Formula; Space group; Method; Remark; Magnetic moment [Bohr magnetons per atom]
LaNi5In; P63/mmc; r2SCAN; the magnetic order is undecided; 0.20
O15Sr5Ta4; P-3m1, trigonal; r2SCAN; -; 0.00
calcium indate; Fd-3m, cubic; r2SCAN; -; 0.00
Li2P2S6; P21/c, monoclinic; r²SCAN+rVV10; -; 0.00
Au13Li3; Amm2, orthorhombic; r2SCAN; -; 0.00
AlB2-type calcium disilicide; P6/mmm, hexagonal; r²SCAN+rVV10; -; 0.00
S4SiTl4; Cc, monoclinic; HSE06; -; 0.00
Li2Tl2GeTe4; Ibam; r²SCAN+rVV10; -; 0.00
zirconium carbosulfide MAX phase; -; r2SCAN; -; 0.00
Ba2O5W; Pnma, orthorhombic; HSE06; -; 0.00
GeO4Ti; I41md, tetragonal; r2SCAN; -; 0.00
AgAsIn2Se2; I-4m2, tetragonal; r2SCAN; -; 0.00
lithium antimonate; R3c, rhombohedral; HSE06; -; 0.00
C3Cr2Ta2; C2/m, monoclinic; PBEsol; -; 0.00
LiMgVO4; Cmcm; LDA; -; 0.00
ilmenite-type zinc metastannate; R-3, rhombohedral; r²SCAN+U; -; 0.00